DFT results

compound  symmetry  system  functional  remark  result
MgZn7Se8  F-43m  Zr on Zn's site, an ordered alloy, on the 4b site with 4 Se neighbours at a mean 2.47 Å  r2SCAN with HSE06 band edges  such peaks were too low in GaN  free-to-bound emission peak (radiative hole capture, initial q = +1) 1.07 eV
Aurivillius-phase SrBi2Ta2O9  Cmc21  Na on Sr's site  r2SCAN with HSE06 band edges + a polaron self-interaction correction  a charge may not be stable; such peaks were too low in GaN; this method missed its lab check on levels  Eem (radiative e⁻ capture, initial charge 0) 1.75 eV
paraguanajuatite (Bi2Se3)  -  vanadium-for-Bi substitution  r2SCAN+rVV10 with HSE06 band edges  such peaks were too low in GaN; this method missed its lab check on levels  free-to-bound emission peak (radiative hole capture, initial q = -1) 0.40 eV
monoclinic ordered Sc0.125Al0.875N  No. 8  Pt-for-Sc substitution (Pt_Sc), alloy with ordered site occupancies  r2SCAN with HSE06 band edges  such peaks were too low in GaN  free-to-bound emission peak (radiative hole capture, initial q = -1) 2.31 eV
rhombohedral BaTiO3  -  Mn-for-Ti substitution (Mn_Ti)  r2SCAN with HSE06 band edges  a charge may not be stable; such peaks were too low in GaN; this method missed its lab check on levels  free-to-bound emission peak (radiative hole capture, initial q = -1) 1.28 eV
zinc-blende CdTe  F-43m  Re on Cd's site  r2SCAN+rVV10 with HSE06 band edges + a polaron self-interaction correction  such peaks were too low in GaN  free-to-bound emission peak (radiative hole capture, initial q = 0) 1.03 eV
1T-HfS2  P-3m1  Re on Hf's site  r2SCAN+rVV10 with HSE06 band edges  a charge may not be stable; such peaks were too low in GaN  free-to-bound emission peak (radiative hole capture, initial q = -1) 1.17 eV
zinc-blende ZnS  -  Pd in an interstitial position (Pd_i)  r2SCAN with HSE06 band edges  a lower state may be missing; such peaks were too low in GaN  Eem (radiative e⁻ capture, initial charge +1) 1.61 eV